H-atom loss on electron ionization of gaseous BH2 (products: BH⁺ + H + 2 e⁻) by r2SCAN-D4//ωB97X-D3(BJ) (remark: not checked against measurements) -> 0 K thermochemical threshold energy 13.28 eV